Computed values

| compound | symmetry | system | functional | c$_{44}$ [GPa] | Poisson's ratio (Voigt–Reuss–Hill average) | polycrystalline longitudinal sound velocity [km/s] | S-wave velocity of the polycrystalline material [km/s] | Debye temperature (elastic) [K] |
|---|---|---|---|---|---|---|---|---|
| rhombohedral intermetallic Hf$_{2}$V$_{3}$Cu | R$\bar{3}$m | - | MACE-MPA-0 (machine-learned potential) | 43.20 | 0.360 | 4.176 | 1.952 | 259.6 |
| tetragonal LiNaSO$_{4}$ | I$\bar{4}$ | - | MACE-MPA-0 (machine-learned potential) | 14.50 | 0.337 | 5.117 | 2.538 | 350.5 |
| Mg2Ta2O7 | Fd-3m | - | vdW-DF2 | 77.10 | 0.240 | 6.306 | 3.690 | 520.9 |
| tetragonal intermetallic Mg$_{3}$Lu$_{4}$Ga | P4/mmm | - | PET-OMAD-S (machine-learned potential) | 49.35 | 0.293 | 3.390 | 1.835 | 212.9 |
| trigonal YHfTaO$_{6}$ (yttrium hafnium tantalum oxide) | P$\bar{3}$1c | - | SevenNet-l3i5 (machine-learned potential) | 74.13 | 0.291 | 5.700 | 3.095 | 432.3 |
| tetragonal PdB (palladium boride) | I4$_{1}$/amd | constrained to the CoB lattice | MACE-MPA-0 (machine-learned potential) | 275.1 | 0.365 | 8.598 | 3.966 | 669.1 |
| cubic intermetallic YPtSn | F$\bar{4}$3m | - | r2SCAN | 29.26 | 0.343 | 4.030 | 1.969 | 227.8 |
| RbLiCuSe2 | I-4m2 | - | SevenNet-0 (machine-learned potential) | 9.41 | 0.305 | 2.759 | 1.461 | 168.6 |